At the ωB97M-V//ωB97X-D3(BJ) level, the gas-phase dissociation ZnCl2(PMe3)⁻ → ZnCl(PMe3) + Cl⁻ (remark: not checked against measurements) shows a dissociation energy D_0 of 1.51 eV.
At the ωB97M-V//ωB97X-D3(BJ) level, the gas-phase dissociation ZnEt(SH)⁻ → ZnEt + SH⁻ (remark: not checked against measurements) shows a dissociation energy D_0 of 1.47 eV.